First-principles data

Task: estimate the DFT (r2SCAN) result for the (010) face of Cu3AsSe4 [Pmn2_1, no. 31] (13.4 Å slab).
Answer: density of states within about 0.2 eV of the Fermi level 0.487 states/eV per atom

Q: What does TASK give for the (10-11) surface of Pd3S2 [R32] (8.7 Å film)?
A: The density of states within about 0.2 eV of the Fermi level is 0.426 states/eV per atom.

Q: What does r²SCAN-L give for Al3GaN3Sb [P3m1, no. 156]?
A: The density of states within about 0.2 eV of the Fermi level is 0.134 states/eV per atom.

Task: estimate the r²SCAN+SOC result for the (11-20) face of PtRh2Ir [R-3m, no. 166] (4.1 Å slab).
Answer: density of states within about 0.2 eV of the Fermi level 1.927 states/eV per atom

Task: estimate the DFT (PBEsol) result for ZrPd2Zn2 [P4/mbm] (remark: doubtful).
Answer: density of states within about 0.2 eV of the Fermi level 0.642 states/eV per atom

Task: estimate the EV93 result for a (100) film of SnRuCa (thickness t ≈ 9 Å (ordered-cell indices), Cd substitution at the outermost Ca sites) (remark: doubtful: a label or description may not fit the structure that was computed).
Answer: density of states within about 0.2 eV of the Fermi level 0.847 states/eV per atom

Q: What does hybrid DFT (HSE06) give for the (10-10) surface of Au3Bi5Sb [P31m] (17.6 Å film)?
A: The density of states within about 0.2 eV of the Fermi level is 0.418 states/eV per atom.

Q: What does r²SCAN+rVV10 give for the (110) face of AlCr5 [P4/mmm, no. 123] (8.1 Å slab) (remark: doubtful)?
A: The density of states within about 0.2 eV of the Fermi level is 0.786 states/eV per atom, the spin polarisation near the Fermi level is 5.19 % and the largest spin moment on one atom is 3.395 μB.

Task: estimate the DFT (r2SCAN) result for GaRuV [I4mm, no. 107].
Answer: density of states within about 0.2 eV of the Fermi level 0.470 states/eV per atom and mean Fermi velocity 3.389 10⁵ m/s

Task: estimate the DFT (LDA) result for the (10-10) face of Sn5Mg [P-62m, no. 189] (19.7 Å slab).
Answer: density of states within about 0.2 eV of the Fermi level 0.520 states/eV per atom

Q: What does r²SCAN+rVV10 give for the (101) face of NiTiSi2 [P4/nmm, no. 129] (9.8 Å slab)?
A: The density of states within about 0.2 eV of the Fermi level is 0.627 states/eV per atom.

Task: estimate the hybrid DFT (HSE06) result for the (11-20) face of AgLa2Si3 [P-6m2, no. 187] (4.2 Å slab).
Answer: density of states within about 0.2 eV of the Fermi level 0.332 states/eV per atom